PBE+rVV10L run on BiSbTe3, Sn substituting for Sb in a sheet, 1 in 4 finished: WF = 4.9 eV
DFT-PBE run on HfTiN2 (space group P-6m2), W_Ti center, site fraction 1/9 finished: average DOS within approximately ±0.4 eV of the Fermi level = 0.299 states/eV per atom
revPBE+D3(BJ) run on MgZnO2(010) slab (space group Pmc21), film thickness 16.8 Å (remark: doubtful: it includes the strain energy of another functional's geometry) finished: surface energy γ = 1.8 J m⁻²
DFT-PBE run on Ta2NbN3 (space group P-6), C_N center, site fraction 1/18 finished: average DOS within approximately ±0.4 eV of the Fermi level = 0.107 states/eV per atom
DFT-PBE run on FeCu3 (space group P4/mmm), (110) surface, 3.6 Å film finished: net magnetic moment μ = 0.8 μB per atom
PET-MAD-S 1.6 (machine-learned potential) run on phenacite-type Ge3N4(0001) slab, film thickness 7.8 Å finished: surface energy γ = 2.3 J m⁻²
DFT-PBEsol run on MgCd2O3 (space group P-3m1) finished: volume = 12 A^3/atom
HSE06@PBE run on Si2GeN4(010) slab (space group P21/m), film thickness 7.5 Å finished: calculated smallest valence-to-conduction band gap at the same k-point = 2.157 eV
r2SCAN+D3(BJ) run on WSeTe (space group P-3m1) finished: lattice constant a = 3.414 angstrom, lattice constant c = 27.23 angstrom, calculated density = 9.434 g/cm3, avg. NN distance rNN = 2.601 angstrom, average spacing between neighboring layers = 6.806 angstrom
DFT-PBEsol run on Mo2SeSTe2, 2D sheet finished: average in-plane Young's modulus Y2D = 105.1 N/m
DFT (LDA) run on MgCd2ZnTe4 (space group I-4) finished: formation energy per atom = -0.5 eV per atom
DFT-PBE run on GaBP2 (space group P3m1) finished: compression modulus = 103 GPa